crystal & space group & case & functional & remark & result \\
\hline
surface reaction CH₃N(C)CH₃(ads) + O(ads) → CH₃N(C)CH₂(ads) + OH(ads) on W(110) & - & - & harmonic transition-state theory on rev-vdW-DF2 & this method missed its lab check on barriers & log10 of the forward rate constant in s⁻¹ (200 °C, per site at unit coverages) -1.3; log10 of the forward rate constant in s⁻¹ (300 °C, per site at unit coverages) 1.1; log10 of the forward rate constant in s⁻¹ (400 °C, per site at unit coverages) 2.8; log10 of the backward rate constant in s⁻¹ (300 °C, per site at unit coverages) 9.3 \\
beta-Ga₂O₃ & - & (Al_Ga–Hᵢ) defect complex, q = +1, 6-coordinate Ga site, point group Cs & HSE06 at r²SCAN's lattice & - & bond length H-O (at the defect) 0.968 Å; distance H···O (to the nearest acceptor that the defect's H faces) 2.219 Å; mean distance from Al to 3 O neighbours (for the defect's Al) 1.890 Å \\
pristine Ru(0001) & - & reaction [C2H5O]* + HfI4 → I* + [C2H5O]HfI3 at a full inhibitor layer of ethanol (bound by EtOH → C2H5O* + ½ H2; 5.7 per nm²), less one molecule per cell,, 1.57 nm² periodic slab model & r²SCAN+rVV10 & not checked against measurements & reaction energy (from the separated reactants to the adsorbed products) -2.58 eV \\
zinc-blende SiC & - & point defect Bᵢ & HSE06 + a hydrogenic model with r²SCAN's band mass & a lower state may be missing; this method missed its lab check & transition level above valence band (+1/0) 2.19 eV; transition level below conduction band (+1/0) 0.04 eV \\
CH₂C* → CHC* + H* on the Si-terminated CoSi₂(111) surface & - & - & optB88-vdW//rev-vdW-DF2 & not checked against measurements & reaction energy (each species adsorbed separately) 0.19 eV \\
amorphous In-Ga-Zn oxide (In:Ga:Zn = 4:2:3) & - & O atom (bonded to 1 In, 1 Ga and 2 Zn; 2.91 Å from the defect) at an O vacancy (charge 0; the missing O was bonded to 3 In; nearest metals In at 1.6 Å, In at 2.0 Å, In at 2.2 Å, Ga at 3.0 Å and Zn at 3.2 Å) & LAK on r²SCAN geometries & such values missed their lab check; a learned potential made the glass & quadrupole coupling C_Q of ¹⁷O 2.78 MHz \\
Si–Si bond oxidation by H₂O₂ in the presence of HF in water (SiH(SiH₃)₂-SiH₃ cluster model of Si) & - & stepwise oxidation by 1 molar preassociated etchant with 3 added explicit waters & LC-ωPBE-D3(BJ)/SMD//B3LYP-D4 & this method missed its lab check; the change with temperature is unreliable & log10 of the Eyring rate per bond in s⁻¹ (80 °C, 1 mol/L of preassociated etchant) -9.6 \\
amorphous 1:3:2 indium-gallium-zinc oxide & - & Zn atom (bonded to 4 O at 1.85 to 2.05 Å), quenched sample no. 1, free of defects & HSE06 on r²SCAN geometries & such values missed their lab check; a learned potential made the glass & quadrupole coupling C_Q of ⁶⁷Zn -29.2 MHz \\
S in place of one Rh atom 2.2 Å below the stepped Rh(211) surface & - & S relaxes off the site & rev-vdW-DF2 & metastable, as the impurity lies over 1 eV lower away from the site & height of S above the clean surface's top atoms -1.44 Å; displacement of S from the lattice site 0.88 Å; distance from S to the nearest Rh 2.21 Å; Bader charge of S -0.18 e; largest displacement of a host atom 0.20 Å \\
gas-phase reaction Al(iBu)Cl2 → AlHCl2 + Me2C=CH2 & - & - & CCSD(T)//PBE0-D3(BJ) & not checked against measurements & reaction enthalpy at 298 K 110.2 kJ/mol \\
surface step cyclo[C(CH₂CH₃)CH₂CH₂CH₂CH]* → cyclo[C(CH₂CH₃)CH₂CH₂CHCH]* + H* on the Ni-terminated δ-Ni₂Si(100) surface, axes b < a < c & - & - & optB88-vdW//rev-vdW-DF2 & the same calculation in rev-vdW-DF2 missed its lab check & activation barrier from the adsorbed reactant 0.94 eV; energy of the transition state relative to the gas-phase reactant -0.71 eV \\
monoclinic HfO2 & P21/c & interstitial Co, net spin 1 μB at charge 0 and 0 μB at charge -1 & hybrid DFT (HSE06) & a lower electronic state was found; the host also self-traps holes; such values missed their lab check & emission width at 0 K (hole capture at charge -1) 0.48 eV \\
beta-Si₃N₄ & - & (Al_Si–Oᵢ) defect complex, charge +1, spin 1, about C1 symmetry, nucleus: Si with 4 N at 1.72 to 1.74 Å, 3.49 Å from the atom with the most spin & DD-PBE0 on HSE06 geometries & - & net spin on the atom (in its Voronoi cell) 0.005 electrons \\
amorphous InGaZnO4 & - & Zn atom (bonded to 4 O; 1.98 Å from the defect) at an O vacancy (charge +2; the missing O was bonded to 1 Ga and 2 Zn; nearest metals Zn at 2.0 Å, Zn at 2.0 Å, Ga at 2.6 Å, Ga at 2.9 Å and In at 3.7 Å) & HSE06 on r²SCAN geometries & such values missed their lab check; a learned potential made the glass; includes a lasting rearrangement of the glass & quadrupole coupling C_Q of ⁶⁷Zn 28.6 MHz \\
Cu₂O(100) with 5.6 bridging OH/nm² (model of native copper oxide) & - & reaction O-H* + Hf(OtBu)4 → O-Hf(OtBu)3* + tBuOH (Hf(OtBu)4 = tetrakis(tert-butoxo)hafnium), surface cell area 1.43 nm², p = 10 Pa & transition-state theory on optB88-vdW//r²SCAN+rVV10 & r2SCAN+rVV10 missed its lab check on sticking probabilities; crowded by its periodic images; includes a rearrangement of the surface & log10 of the net rate per site in s⁻¹, ignoring competing reactions (150 °C) 4.1; log10 of the net rate per site in s⁻¹, ignoring competing reactions (250 °C) 4.0; log10 of the net rate per site in s⁻¹, ignoring competing reactions (350 °C) 3.1; log10 of the net rate per site in s⁻¹, ignoring competing reactions (450 °C) 1.9 \\
amorphous indium zinc oxide (In:Zn = 1:3 in atomic ratio) with interstitial fluorine & - & fluoride site at q = -1, F–Zn bond lengths 2.06 and 2.10 Å, Fermi level at the CBM, referenced to ½F₂ & DD-PBE0 & a learned potential made the glass; not checked against measurements; one site in one model & formation energy (charge -1) -2.80 eV \\
O vacancy with added H near the amorphous Al₂O₃/amorphous In₃GaZn₂O₈ interface & - & 0.4 angstroms inside the Al₂O₃ (amorphous) from interface 2 & hybrid DFT (HSE06) & one site in one model; includes a wider rearrangement of the stack; not checked against measurements & binding energy (positive if bound) relative to a free H atom (charge +1 before and after) 3.43 eV \\
gas-phase reaction BiH2(OEt) → BiH2(OH) + C2H4 & - & - & PBE0-D3(BJ) & - & magnitude of the transition state's imaginary frequency 1135 cm-1; C-H distance in the transition state (breaking bond) 1.649 Å; O-C distance in the transition state (breaking bond) 1.577 Å; O-H distance in the transition state (forming bond) 1.096 Å \\
cubic Y₂O₃ & - & point defect Bᵢ, in the lowest-energy configuration along its migration path & DFT-PBEsol & a rival form or path lies close; not checked against measurements & relaxation volume (charge +3, Fermi level at the valence band top) 12.0 Å³; relaxation volume (charge +3, Fermi level at the conduction band bottom) 24.3 Å³ \\
breaking of the Si-O bond in a cluster model of SiO₂, Si(OSiH₃)₂F-OSiH₃, on reaction with H₂PO₄⁻ in the aqueous phase & - & microsolvated by 3 extra waters, 1 mol/L etchant, associative route, not the most favorable path found & ωB97M-V/SMD//B3LYP-D4 & this method missed its lab check & Gibbs energy barrier at 25 °C (largest rise from the reactants or any minimum reached first) 51.9 kJ/mol \\
Mg-substituted polar orthorhombic ZrO₂ with Mg on 3.12% of cation sites and 1.56% of the O sites vacant to compensate it & - & (111) film, -3% biaxial strain, one Zr₃₁MgO₆₃ SQS & r²SCAN+rVV10 & - & volume per cation site 32.80 Å³; mean polar displacement of the anions from their fluorite sites 0.291 Å; mean in-plane stress (positive if tensile) -11.9 GPa \\
protolytic elimination of HCl from NbCl₅ + H₂O₂ to form Nb(OOH)Cl₄ in the gas phase & - & - & transition-state theory with Eckart tunneling on CCSD(T)//ωB97X-D3(BJ) & the same calculation in ωB97M-V missed its lab check on rates; its basis overbinds saddles with such heavy atoms, so the barrier is probably too low & log10 of the rate constant in cm³ molecule⁻¹ s⁻¹ (100 °C, high-pressure limit) -17.0; log10 of the rate constant in cm³ molecule⁻¹ s⁻¹ (200 °C, high-pressure limit) -16.3; log10 of the rate constant in cm³ molecule⁻¹ s⁻¹ (300 °C, high-pressure limit) -15.8; log10 of the rate constant in cm³ molecule⁻¹ s⁻¹ (400 °C, high-pressure limit) -15.5 \\
amorphous SiO2 with 4.1 OH per nm² & - & band of the umbrella of CH3 bonded to C (mixed with the wag of CH2 bonded to C and N; 4 modes per cell) at the reacting site before the step O-H* + O-Hf(NEtMe)3* → (O)2Hf(NEtMe)2* + HNEtMe (earlier: Hf(NEtMe)4 binds at O-H and loses NEtMe as HNEtMe), 1.5 nm² cell & r²SCAN+rVV10 & such values missed their lab check in r2SCAN+rVV10; one small patch, and a learned potential made the glass & harmonic wavenumber (intensity-weighted mean) 1393 cm-1 \\
OH⁻-induced splitting of the In–O bond in a water-solvated indium silicate cluster (In(OH)₂(H₂O)-OSi(OH)₃) & - & hydrolysis in 1 M etchant with 3 extra explicit solvent waters & ωB97M-V/SMD//B3LYP-D4 & this method missed its lab check; the change with temperature is unreliable; the metal has fewer neighbors than in many solids, so may react far more easily than its film; the metal may hold too few waters; ωB97M-V's barriers on metals are below measured ones; forms with a further bridge, which can be much lower, were left out & Gibbs energy barrier at 80 °C (largest rise from the reactants or any minimum reached first) 24.7 kJ/mol; log10 of the Eyring rate per bond in s⁻¹ (80 °C, 1 mol/L of etchant) 9.2 \\
bromine–xenon neutral-atom pair in isolation & - & stationary Br atom bombarded by Xe at the stated lab energy, classical treatment, repulsive wall only, lowest state found & scalar-relativistic r²SCAN & not checked against measurements & nuclear stopping cross section (at 264 eV) 697 eV Å²; nuclear stopping cross section (at 793 eV) 1270 eV Å²; nuclear stopping cross section (at 2643 eV) 2270 eV Å²; nuclear stopping cross section (at 7929 eV) 3550 eV Å² \\
gas-phase dissociative electron attachment e⁻ + HfCpMe2 → HfMe2 + Cp⁻ & - & - & ωB97M-V//ωB97X-D3(BJ) & not checked against measurements; the spin-orbit correction may lower a closed shell slightly too much & thermochemical threshold energy at 0 K 2.65 eV \\
wurtzite AlN with Ca on 8.33% of the cation sites and Ge on 8.33% of the cation sites & - & stress-free, one quasi-random Al40Ca4Ge4N48 cell & HSE06 on r²SCAN+rVV10 geometries & this method missed its lab check & calculated band gap (counting any defect levels) 3.86 eV \\
hydroxylated ZrO₂(1̄11) in the monoclinic phase, with 4.5 bridging OH/nm² & - & reaction O-H* + Ru(EtCp)2 → O-Ru(EtCp)* + EtCpH (Ru(EtCp)2 = bis(ethylcyclopentadienyl)ruthenium) at a full inhibitor layer of bis(dimethylamino)dimethylsilane (bound by SiMe2(NMe2)2 + H* → SiC4H12N* + C2H7N; 2.3 per nm²), 1.33 nm² periodic slab model & optB88-vdW//r²SCAN+rVV10 & not checked against measurements; from a constrained structure, not a true saddle; the reference layer relaxed to a lower form & transition-state energy (relative to the separated reactants) 6.03 eV; activation barrier (from the adsorbed state) 6.81 eV; shift of the transition-state energy by the inhibitor (inhibited less uninhibited surface, each at its best site) 5.50 eV \\
3R-MoS₂ & No. 160 & point defect Wᵢ & DD-RSH-CAM & - & distance from the W atom to its nearest neighbour, S (charge +2) 2.33 Å; distance from the W atom to its nearest neighbour, S (charge +1) 2.33 Å; distance from the W atom to its nearest neighbour, S (charge 0) 2.32 Å \\
pristine Co(0001) & - & reaction MoCl5 → MoCl4* + Cl*, surface cell area 0.84 nm², p = 10 Pa & transition-state theory on optB88-vdW//r²SCAN+rVV10 & r2SCAN+rVV10 missed its lab check on sticking probabilities; an upper limit; its electronic state is in doubt; no saddle was found; the adsorbed molecule has a nearly broken bond & log10 of the net rate per site in s⁻¹, ignoring competing reactions (150 °C) 4.2; log10 of the net rate per site in s⁻¹, ignoring competing reactions (250 °C) 4.1; log10 of the net rate per site in s⁻¹, ignoring competing reactions (350 °C) 4.1; log10 of the net rate per site in s⁻¹, ignoring competing reactions (450 °C) 4.1 \\
gas-phase addition of NH₃ to rhodium mono(acetylacetonate) affording RhH(acac)(NH₂) & - & acac: acetylacetonate & PBE0-D3(BJ)//ωB97X-D3(BJ) & the same calculation in ωB97M-V missed its lab check on activation energies; a ground state's spin is unsure & activation enthalpy at 298 K (from separated reactants, triplet path) 4.8 kJ/mol \\
Mg-on-Mo substitutional defect at a C11b MoSi₂ (112)/[11̄0] symmetric tilt boundary & - & solute coverage of 2.44 nm⁻² & LAK + Landauer transport & the same calculation in r2SCAN missed its lab check on pure metals' clean boundaries; may not be converged; sensitive to the cell, as the crystal has few channels & specific resistance added to the clean boundary's -3.9 fΩ m²; specific resistance 12.5 fΩ m²; mean electron reflection probability 59.3 %; Landauer conductance per area 0.04743 ×10¹⁵ S/m² \\